Compound	Space group	Case	Theory	Remark	Result
bare Si0.5Ge0.5(100), with buckled dimers (p(2×2))	-	Cl atom (in Cl3Si; bonded to Si; one of 3 alike) of reacted SiCl4 (split into Cl3Si (on Ge) and Cl (on Si)), coverage 0.82 per nm²	r2SCAN+rVV10	one random arrangement of the alloy; other products may be lower	Cl–Si bond length 2.04 Å; height relative to the topmost heavy atom of the surface before adsorption 2.6 Å
monoclinic hafnium dioxide	P2₁/c, monoclinic	vacancy-Ba pair (V_O–Ba_Hf), charge -1, spin 1/2, on the O site with 3 Hf at a mean 2.08 Å, about C1 symmetry, nucleus: Hf with 6 O at 2.07 to 2.19 Å, with the most spin	DD-PBE0 on HSE06 geometries	hardly checked against measurements for such a metal; the orbital term is left out, and may be large; the isotropic part lacks core polarization	A_iso(¹⁷⁷Hf) 237 MHz; axial part (A∥ − A_iso)/2 of the ¹⁷⁷Hf hyperfine tensor 15.5 MHz
V_Ga + 2 H near the Al₂O₃/GaN(0001) interface	-	0.8 Å into the GaN from interface 1, the Ga face, (0001), of GaN against Al2O3	HISS	one site in one model; a metastable level in HSE06; the same calculation in HSE06 missed its lab check	thermodynamic charge-state transition energy (0/-1) from the valence band top of GaN 1.49 eV
indium(III) phosphide (InP)	-	S-Cd pair (S_P–Cd_In), in its lowest form at each charge	r²SCAN	-	algebraically smallest eigenvalue of Pij, the elastic dipole tensor, in the 0 charge state (positive if the crystal expands) -0.1 eV; intermediate eigenvalue of the elastic dipole tensor in charge state 0 (positive for lattice expansion) 0.2 eV; elastic dipole tensor, max. principal value (q = 0, > 0 for expansion) 0.2 eV
polar orthorhombic Hf₀.₅Zr₀.₅O₂(111) thin film (space group Pca2_1) with rhodium (111) top and bottom electrodes shorted together	-	6 cation planes thick, ordered alloy, fcc Rh strained to fit the film, abrupt single-domain model, polarization counted from cubic fluorite, with 1/2 N added for each outermost cation at its top interface, polarized away from the top interface	PBEsol on r2SCAN+rVV10 geometries	not checked against measurements	Δ(E_CBM − EF) at the top interface relative to the stoichiometric termination 0.55 eV
F_O in amorphous In-Ga-Zn-O (In:Ga:Zn = 2:3:1)	-	at an O site originally bonded to Ga at 1.86 Å, Ga at 1.87 Å, In at 2.30 Å, Fermi level at the conduction band minimum, against ½F2 and ½O2	DD-PBE0	a learned potential made the glass; not checked against measurements; one site in one model; includes a lasting rearrangement of the glass	energy of formation for charge state +1 -0.31 eV
reaction Ti(CH3)2(NH3)Cp2* → Ti(CH3)2Cp2* + NH3* on N/Ti-terminated TiN(100)	-	-	rev-vdW-DF2	this method puts whole depositions too far uphill	ΔEr (each adsorbed species calculated separately) -0.83 eV
Si(100)-2×1 fully terminated by H–Si–Si–H dimers	-	reaction Si-H* + InMe2(dmp) → Si-InMe(dmp)* + CH4 (ligand exchange on a hydrogen-ended surface; dmp = 3-dimethylaminopropyl), 1.18 nm² cell	transition-state theory on HSE06-D3(BJ)//r2SCAN+rVV10	not checked against measurements	log10(k/s⁻¹) from the adsorbed state at 100 °C -4.1; log10(k/s⁻¹) from the adsorbed state at 200 °C -0.5; log10(k/s⁻¹) from the adsorbed state at 300 °C 1.8; log10(k/s⁻¹) from the adsorbed state at 400 °C 3.4
neutral aqueous hydrolysis of Si(SiH₃)₃-H (a molecular model of silicon) at the Si–H bond	-	1 further explicit water, in pure water, direct path with no adduct	r2SCAN-D4/SMD//B3LYP-D4	this method missed its lab check	Gibbs free energy of the reactant complex relative to the separated reactants at 25 °C 20.1 kJ/mol; ΔG‡ vs. separated reactants (Si–O formation, Si–H cleavage, 2 H transfers, 25 °C) 154.4 kJ/mol; product-complex free energy at 25 °C, referenced to the free reactants -23.6 kJ/mol
Ge vacancy near the SiO₂/Si₀.₅Ge₀.₅(001) interface (Si₀.₅Ge₀.₅ strained to Si)	-	3.3 Å into the Si0.5Ge0.5 from interface 2, at a site bonded to 2 Ge + 2 Si	r²SCAN	one site in one model; shallow levels aren't counted; a nearby site is lower; a lower state of another sort isn't counted	charge state stable throughout the band gap of Si₀.₅Ge₀.₅ -1 e
amorphous In-Ga-O with In:Ga = 3:1	-	O atom (bonded to 2 In and 1 Ga; 2.78 Å from the defect) at an O vacancy holding two H (charge 0; as two H on metals; the missing O was bonded to 2 In and 2 Ga; nearest metals Ga at 1.8 Å, In at 2.3 Å, Ga at 2.5 Å, In at 2.6 Å and Ga at 3.5 Å)	r²SCAN	such values missed their lab check; a learned potential made the glass	electric quadrupole coupling constant C_Q of the O-17 nucleus 4.87 MHz; quadrupole asymmetry parameter η 0.14
amorphous Ga-Zn oxide (Ga:Zn = 2:1)	-	O atom (bonded to 2 Ga and 1 Zn at 1.83 to 2.14 Å), defect-free, quenched sample 6	LAK on r2SCAN geometries	such values missed their lab check; a learned potential made the glass; the sign means little, as η is near 1	electric quadrupole coupling constant C_Q of the O-17 nucleus 3.36 MHz